PET-MAD, on a structure that it relaxed and DFT didn't predicts that the (001) surface plane of Pd₆InPo₂ (space group I4mm) has a ΔE_ads of C* (MLFF energy, MLFF-optimised geometry) of 3.95 eV, an adsorption energy E_ads of CO (structure optimized and energy computed with a machine-learning interatomic potential) of -0.94 eV and a ΔE_ads(C) − ΔE_ads(CO) (MLIP energies, MLIP-relaxed geometry) of 4.89 eV.
learned potential, on a structure that it relaxed and DFT didn't gives the (111) surface plane of LaRu₂C₂ (space group Fddd) a ΔE_ads of C* (MLFF energy, MLFF-optimised geometry) of 1.95 eV, a ΔE_ads of O* (MLFF energy, MLFF-optimised geometry) of -0.53 eV and an E_ads(C) − E_ads(O) (MLIP relaxation and energies) of 2.48 eV.
PET-MAD, on a structure that it relaxed and DFT didn't gives the (110) surface plane of half-Heusler TaIrSn a ΔE_ads of C* (MLFF energy, MLFF-optimised geometry) of 1.93 eV, a ΔE_ads of O* (MLFF energy, MLFF-optimised geometry) of -2.34 eV and an E_ads(C) − E_ads(O) (MLIP relaxation and energies) of 4.28 eV.
PET-MAD, on a structure that it relaxed and DFT didn't gives the (112) surface plane of CaBe2Ge2-type NdNi₂As₂ a ΔE_ads of C* (MLFF energy, MLFF-optimised geometry) of 2.22 eV, a ΔE_ads of O* (MLFF energy, MLFF-optimised geometry) of -0.64 eV and an E_ads(C) − E_ads(O) (MLIP relaxation and energies) of 2.86 eV.
PET-MAD, on a structure that it relaxed and DFT didn't predicts that the (210) surface plane of MoNiP (space group Pnma) has a ΔE_ads of C* (MLFF energy, MLFF-optimised geometry) of 2.30 eV, a ΔE_ads of O* (MLFF energy, MLFF-optimised geometry) of -0.41 eV and an E_ads(C) − E_ads(O) (MLIP relaxation and energies) of 2.71 eV.
learned potential, on a structure that it relaxed and DFT didn't gives the (001) surface of Cu3Al (space group Pmmn) a ΔE_ads of C* (MLFF energy, MLFF-optimised geometry) of 4.02 eV, an adsorption energy E_ads of CO (structure optimized and energy computed with a machine-learning interatomic potential) of -0.56 eV and a ΔE_ads(C) − ΔE_ads(CO) (MLIP energies, MLIP-relaxed geometry) of 4.58 eV.
PET-MAD, on a structure that it relaxed and DFT didn't gives the (110) surface of TiNiCu (space group I4mm) a ΔE_ads of C* (MLFF energy, MLFF-optimised geometry) of 1.95 eV, a ΔE_ads of O* (MLFF energy, MLFF-optimised geometry) of -1.33 eV and an E_ads(C) − E_ads(O) (MLIP relaxation and energies) of 3.28 eV.